Computed values

compound; system; method; remark; infrared intensity (per cell, field normal to the surface) [km/mol]
(101) surface of α-cristobalite SiO2 with 4.9 Q³ silanols/nm²; band of the antisymmetric C-H stretch of CH3 bonded to Al (4 modes per cell) at the reacting site after the step O-SiMe3* + AlMe3 → O-AlMe2* + SiMe4 (earlier: SiMe3(NMe2) binds at O-H and loses NMe2 as HNMe2), in-plane cell area of 1.6 nm²; DFT (PBEsol); "not checked against measurements; the product may have lower forms"; 16